DFT results

Sr2GeO4 (space group I4/mmm), neutral Sr interstitial, 35-atom cell by DFT-HSE06 => largest shift of a host atom 0.721 Å
Sc2CoAs (space group Amm2), Zn substituting for As, 1 in 6 by AM05 (remark: doubtful: it includes the strain energy of another functional's geometry) => substitution energy 2.3 eV
In2 Ti1 Zn1 (space group P4/mmm), Li_Zn center, 1 of 8 replaced by DFT-r2SCAN => lattice constant a 4.249 Å, lattice constant c 4.114 Å, mean distance from the doped site to its 12 nearest neighbours 2.971 Å, change in volume per atom 0.128 %
F5 Rb4 Tl1 (space group I4), V_Tl[0] center, pure-element reservoirs, 40-atom supercell by rMS-RPBEl (remark: doubtful: it includes the strain energy of another functional's geometry) => formation energy 1.6 eV
Pt1 S3 Se5 Sn3 (space group P3m1), Bi_Pt center, 1 of 4 replaced by MS-B86bl (remark: doubtful: the moment doesn't fit the electron count, so bands are partly filled on this k-mesh) => net spin moment of the cell 0.776 μB, largest spin moment on one atom 0.077 μB
Al4 Ga1 N5(100) surface (space group I4̄), 3.5 Å thick layer by DFT-PBEsol => surface energy 3.5 J/m2
Ga1 Pt2 Ti3 (space group P4/mmm), Ga_Pt[0] center, pure-element reservoirs, 24-atom supercell by DFT-r2SCAN => formation energy 0.8 eV
Ba3 N2 O1 Zn1(110) surface (space group P4/mmm), 8.6 Å thick layer by HISS => calculated band gap 1.7 eV